{"compound": "cyclo-CH2CH2CH2CHCH adsorbed on Rh(211)", "method": "rev-vdW-DF2", "shortest C–Rh bond length between adsorbate and surface [Å]": 2.11, "largest C-C bond length inside the adsorbate [Å]": 1.54}